We ran rev-vdW-DF2 on the band of the bend of CH bonded to two C and Pt (mixed with the bend of CH bonded to two C and Ir; the 3rd highest in wavenumber of 4 such; 2 modes per cell) at the reacting site after the step Pt(MeCp)Me3 → Pt(MeCp)Me2* + Me* on bare Ir(111) (1.0 nm² cell) (remark: not checked against measurements; other bonds also changed, which the equation doesn't show; the product may have lower forms) and found that its I_IR per cell (E ⊥ surface) is 2.2 km/mol.